DFT results

Q: What does r²SCAN give for a W_In-Zn_Ga pair in monoclinic IGZO (InGaZnO4) [P2/m, no. 10] (Ga/Zn row ordering, q = +2, In site with 6 In–O bonds of 2.15–2.21 Å) (remark: such values missed their lab check, which had only other elements)?
A: The defect-induced change in the 2p binding energy of one zinc atom 1.8 Å from the center of the defect (initial-state model, relative to the perfect crystal) is 0.41 eV, the defect-induced change in the 2p binding energy of one zinc atom 2.9 Å from the center of the defect (initial-state model, relative to the perfect crystal) is 0.50 eV, the defect-induced change in the 3d binding energy of one indium atom 3.4 Å from the center of the defect (initial-state model, relative to the perfect crystal) is 0.98 eV, the defect-induced change in the 3d binding energy of one indium atom 3.8 Å from the center of the defect (initial-state model, relative to the perfect crystal) is 1.03 eV, the defect-induced change in the 2p binding energy of one zinc atom 4.1 Å from the center of the defect (initial-state model, relative to the perfect crystal) is 0.30 eV and the defect-induced change in the 2p binding energy of one gallium atom 4.6 Å from the center of the defect (initial-state model, relative to the perfect crystal) is 0.14 eV.

Task: estimate the HSE06 at r2SCAN's lattice result for a N_O-H_i pair in α-quartz silicon dioxide [P3221, no. 154] (charge 0, C1 symmetry, local vibrational mode: the highest of 3, mainly a stretch of N-H).
Answer: harm. freq. 3540 cm-1